First-principles data

With PBE+D3, we obtain for the (100) surface of LaCuOSe (lanthanum copper oxyselenide) in #129 (d$_{slab}$ = 4.1 Å) an E$_{vac}$ − E$_{CBM}$ of 2.86 eV. With PBE+D3(BJ), we obtain for the (010) surface of GaAl$_{2}$PAs$_{2}$ in #44 (d$_{slab}$ = 12.0 Å) an E$_{vac}$ − E$_{CBM}$ of 4.17 eV. With HSE06@PBE, we obtain for the (11$\bar{2}$0) surface of Na3As-type trilithium phosphide (d$_{slab}$ = 4.2 Å) an E$_{vac}$ − E$_{CBM}$ of 2.13 eV. Calculations on the (11-20) surface of wurtzite GaSb in P63mc (8.6 Å film) with HSE06 yield an E$_{vac}$ − E$_{CBM}$ of 3.65 eV. Measurements on GaSb (cubic, F-43m) find an electron affinity of 4.06 eV (300 K). Calculations on a freestanding sheet of WCrO$_{6}$ in #85 (2-layer) with HSE06 (remark: doubtful) yield an E$_{vac}$ − E$_{CBM}$ of 8.61 eV. With LDA, we obtain for a sheet of HfSe2 in P63/mmc (3 layers) an E$_{vac}$ − E$_{CBM}$ of 5.92 eV. Calculations on a freestanding sheet of Bi$_{2}$Sb$_{4}$Se$_{3}$Te$_{6}$ in #12 (1 ML) with r2SCAN yield an E$_{vac}$ − E$_{CBM}$ of 4.23 eV. With PBEsol, we obtain for the (0001) surface of β-Ge3N4 in P63/m (7.7 Å film) an E$_{vac}$ − E$_{CBM}$ of 5.24 eV. Calculations on the (100) surface of HfTiO$_{4}$ (hafnium titanate) in #119 (d$_{slab}$ = 3.9 Å) with PBE yield an E$_{vac}$ − E$_{CBM}$ of 3.58 eV. Calculations on the (11$\bar{2}$0) surface of Al$_{2}$O$_{3}$ (aluminium oxide) in #148 (d$_{slab}$ = 4.8 Å) with PBE yield an E$_{vac}$ − E$_{CBM}$ of 3.40 eV. Experiment gives Al2O3 (phase not stated) an electron affinity of 1 eV. With r2SCAN, we obtain for a sheet of NiGa2S4 an E$_{vac}$ − E$_{CBM}$ of 3.84 eV. Calculations on the (010) surface of Ga$_{3}$PAsSb in #8 (d$_{slab}$ = 6.1 Å) with PBEsol yield an E$_{vac}$ − E$_{CBM}$ of 4.88 eV. With HSE06@PBE, we obtain for the (010) surface of Na$_{5}$LiC$_{6}$ in #44 (d$_{slab}$ = 18.2 Å) an E$_{vac}$ − E$_{CBM}$ of 1.09 eV. With RPBE, we obtain for the (110) surface of zincblende zinc monoxide (d$_{slab}$ = 8.2 Å) an E$_{vac}$ − E$_{CBM}$ of 4.49 eV. Measurements on ZnO (P63mc) find an electron affinity of 4.3 eV. Calculations on the (0001) surface of α-quartz germanium oxide in #152 (d$_{slab}$ = 9.6 Å) with PBE+D3(BJ) yield an E$_{vac}$ − E$_{CBM}$ of 4.67 eV. With r2SCAN+D3(BJ), we obtain for the (110) surface of zircon-type thorium orthogermanate (d$_{slab}$ = 12.8 Å) an E$_{vac}$ − E$_{CBM}$ of 3.15 eV.